Calculated properties

hydroxyl-terminated beta-Ga2O3 (010) surface carrying 5.8 OH/nm² at terminal sites and 5.8 OH/nm² at bridging sites, Ga atom (in C2H6GaO; bonded to O and C, and to 2 O of the surface) of the adsorbed product of the step O-GaMe2* + N2O → O-GaMe(OMe)* + N2 (earlier: GaMe3 binds at O-H and loses Me as CH4), areal coverage of 0.73 per square nanometer
functional: r2SCAN+rVV10
remark: the product may have lower forms
bond length Ga-O: 1.89 Å
bond length Ga-C: 1.94 Å
shortest bond length Ga-O (to the surface): 1.84 Å
longest bond length Ga-O (to the surface): 1.96 Å
height above the adsorbate-free surface's top heavy atom: -0.1 Å